OH-terminated amorphous Al₂O₃ (7.2 OH nm⁻²), reaction O-H* + AlMe2(OiPr) → O-AlMe2* + iPrOH (AlMe2(OiPr) = isopropoxodimethylaluminium), 1.11 nm² cell by r2SCAN+rVV10 (remark: includes a surface proton's move; one patch of a glass that a learned potential made; the slab has a lower form) → length of the new Al-O bond in the product 1.81 Å
OH-terminated amorphous SiO₂ (4.1 OH nm⁻²), reaction O-H* + AlMe2(OiPr) → O-AlMe2* + iPrOH (AlMe2(OiPr) = isopropoxodimethylaluminium), 1.45 nm² cell by r2SCAN+rVV10 (remark: one patch of a glass that a learned potential made; the slab has a lower form) → length of the new Al-O bond in the product 1.75 Å